First-principles data

| Compound | Symmetry | System | Theory | Calculated VBM–CBM gap [eV] | expt. |
|---|---|---|---|---|---|
| tetragonal lead zirconium titanium oxide (Pb2ZrTiO6) | P4mm | - | PBEsol | 2.35 | - |
| cubic aluminum gallium arsenide (AlGaAs2) | F-43m | - | PBE+D3(BJ) | 0.70 | - |
| rhombohedral lead iron titanium oxide (PbFe2TiO6) | R3 | - | HSE06 | 2.59 | - |
| WMo2S6 | Cm | +3% biaxial strain in the (001) plane | PBE0@PBE | 1.50 | - |
| BaCaTi2O6 | Fm-3m | - | HSE03 | 3.06 | - |
| zinc blende AlP | F-43m | - | B3PW91 | 2.86 | band gap 2.45 eV (300 K, indirect) |
| monoclinic Pd-Ag-Cu-Sn compound PdAg2Cu3Sn2 | Pm | uniaxial strain ∥ [100]: -1.6% | TPSS | 0.00 | - |
| orthorhombic tantalum tungsten sulfide (TaW3S8) | Pmm2 | +1% equibiaxial strain in (010) | PBE+D3(BJ) | 0.00 | - |
| orthorhombic Br1 Ge2 N1 | Pmn21 | lattice parameters set to Ge2NCl values | HSE06@PBE | 0.88 | - |
| orthorhombic NaBF4 | - | - | HSE06@PBE | 10.11 | - |
| anatase TiO2 | I41/amd | -1.5% biaxial strain in the (001) plane | PBEsol | 2.27 | unstrained TiO2 (anatase, I41/amd): band gap 3.2 eV |
| Br1 Cd2 I1 P2 Sn2 | - | nanosheet, lattice parameters set to Sn2Ge2P2IBr values | PBEsol | 0.00 | - |
| hexagonal Ca-Mg-Y compound CaMg4Y | P-6m2 | +0.8% equibiaxial strain in (0001) | PBEsol | 0.00 | - |
| orthorhombic hafnium zirconium selenide (Hf3ZrSe8) | Amm2 | - | HSE06@PBE | 1.00 | - |
| PtPd2Ni5Si8 | Pm | - | r2SCAN+rVV10 | 0.00 | - |
| zinc-blende GaP | F-43m | +2% uniaxial strain along [110] | PBE0@PBE | 2.70 | unstrained GaP (zinc blende, F-43m): band gap 2.26 eV (indirect) |